1. Mg-Hg-Al compound Mg₁₇HgAl₁₁ [Cm], (110) surface: r2SCAN (remark: on the Mg2HgAl side of (110), next to Mg) barrier to splitting adsorbed NH3 in r2SCAN 1.33 eV, barrier to splitting gaseous NH3 in r2SCAN 0.41 eV, energy of NH3's fragments side by side in r2SCAN -1.44 eV, transition-state energy for splitting NH3 in r2SCAN 0.415 eV
2. Zr2MoIn [P4/mmm], (110) surface: r2SCAN (remark: on (110), N next to Mo and Zr, H to Zr) barrier to splitting adsorbed NH3 in r2SCAN 0.55 eV, transition-state energy for splitting NH3 in r2SCAN -0.539 eV
3. La-Al-Sn compound La₂Al₂Sn [P4/mbm], (201) surface: r2SCAN (remark: on (201), N next to La, H to Al and La) barrier to splitting adsorbed NH3 in r2SCAN 0.82 eV, transition-state energy for splitting NH3 in r2SCAN -0.057 eV, energy of NH3's fragments side by side in r2SCAN -1.55 eV
4. erbium nickel sulfide (Er₅NiS₄) [I4/m], (001) surface: r2SCAN (remark: on (001), N next to Er and Ni, H to Ni) barrier to splitting adsorbed NH3 in r2SCAN 0.59 eV, transition-state energy for splitting NH3 in r2SCAN -0.421 eV